Simulation summary

Calculations on Y2RuO6 [P2_1/c] with r2SCAN+rVV10 yield a K0 of 98 GPa.
With r2SCAN meta-GGA, we obtain for Fe8Ga [R-3] an area-weighted mean surface energy from the Wulff construction of 2.377 J m⁻², a Wulff shape flatness of 1, a crystal elongation from the Wulff construction of 1.01, a degree of sphericity of the equilibrium crystal habit of 0.97 and a formation energy ΔEf for a 5 nm crystallite of 0.155 eV per atom.
Calculations on the (001) surface of KLaS4 [P4/nbm] with r2SCAN+rVV10 yield a surface energy per unit area of 0.48 J m⁻².
With the study of a defect in HSE06 (with r2SCAN+rVV10's lattice and size correction), we obtain for substitutional Al on the Ge site (Al_Ge) in Bi2GeTe4 [R-3m] a HSE06 donor charge transition level below the conduction band minimum of 0.19 eV, an acceptor transition level of the defect above the valence band maximum (HSE06) of 0.80 eV and a distance of the deepest charge transition level from the closer band edge, calculated with HSE06 of 0.19 eV.
With r2SCAN meta-GGA, we obtain for TaFeB [P-62m] a max. atomic moment of 1.64 μB, a μ_0M_s of 0.12 T, a magnitude of the spin polarisation P at the Fermi energy of 28 % and a magnetic energy difference ΔE = E_other − EFM (lowest-energy other order) of -107 meV per magnetic atom.
With the study of a defect (r2SCAN, against HSE06's band edges), we obtain for Tl on Si's site in CdZnSi2P4 [I-4] a mid-gap defect formation energy in the most favourable chemical-potential limit of 1.14 eV.
Calculations on YZn3P3 [P6_3/mmc] with DD-RSH-CAM with spin-orbit coupling yield an offset of the lowest direct gap above the band gap calculated with DD-RSH-CAM of 1.21 eV.
Calculations on Zr9W4B [P6_3/mmc] with DFT-LDA yield a net magnetic moment μ of 0.00 μB/atom.
With r2SCAN meta-GGA, we obtain for ordered Hg0.2Cd0.8Te [R3m] a density ρ of 6.07 g cm⁻³, an energy relative to competing phases of 1 meV/atom and a cohesive energy of the solid of 2.10 eV per atom.
With r2SCAN meta-GGA, we obtain for the tetragonal Sr2MgWO6(1 1 0) surface a non-dissociative H2O adsorption energy with the r2SCAN functional of -1.14 eV.
With r2SCAN meta-GGA, we obtain for the Mg2AgIn(1 1 0) surface [P4/mmm] a surface energy per unit area of 0.72 J m⁻².
Calculations on Sr4AuCd3 [P4/mmm] with r2SCAN meta-GGA yield a shear modulus of 16 GPa and an E of 41 GPa.
Calculations on Pb2CdBr6 [P-31m] with r2SCAN+rVV10 yield a mean atomic volume of 33.4 Å^3/atom.
With r2SCAN meta-GGA, we obtain for Rh2NbAl [Fm-3m] a net magnetic moment μ of 0.27 μB/atom.
With HSE06 hybrid DFT, we obtain for TiO(SO4) [C2/c] a theoretical smallest direct gap of 4.33 eV.
Calculations on SrMg5Ge2 [Immm] with DFT-LDA yield a K0 of 48 GPa.
Calculations on the AgAu5Ga(1 1 2) surface [P4/mmm] with r2SCAN meta-GGA yield a work function of 4.94 eV.
With r2SCAN+rVV10, we obtain for PbZrO4 [P2/c] a shear modulus of 59 GPa and an E of 156 GPa.
With r2SCAN meta-GGA, we obtain for Cu2ZnGeSe2S2 [Pmn2_1] a mean atomic volume of 20.1 Å^3/atom.
With r2SCAN meta-GGA, we obtain for BaSrSiS4 [P2_1/c] a density ρ of 3.59 g cm⁻³, an energy relative to competing phases of 26 meV/atom and a cohesive energy of the solid of 4.75 eV per atom.
Calculations on a neutral O vacancy (V_O) in Sc3Al5O12 [Ia-3d] (O-rich) with r2SCAN meta-GGA yield a formation enthalpy of 6.59 eV.
Calculations on InNbF6 [Fm-3m] with HSE06 hybrid DFT yield a mean atomic volume of 26.5 Å^3/atom.
With a fit to the RPA's screening (on r2SCAN's bands), we obtain for As4Se3 [Pnma] an inverse screening radius of 1.17 Å⁻¹.
Calculations on the Ca2Ni6As5(0 0 1) surface [I4/mmm] with RPA, on RPBE's structures yield a CO adsorption energy (RPA) of -1.00 eV.